| Crystal | Symmetry | Method | Result |
|---|---|---|---|
| IrPdSb6 | C2/m | r2SCAN+rVV10 | first-neighbor distance r(Ir–Sb) 2.63 angstrom; first-neighbor distance r(Pd–Sb) 2.67 angstrom |
| triclinic Cl4 H1 Pu1 | P-1, no. 2 | r2SCAN+rVV10 | first-neighbor distance r(H–Cl) 1.32 angstrom; first-neighbor distance r(Pu–Cl) 2.69 angstrom |